compound  symmetry  method  net magnetization [μB per atom]
U$_{2}$Ir$_{2}$Sn  #127  LDA  0.3
CoRhCl$_{6}$  #148  r²SCAN  0.5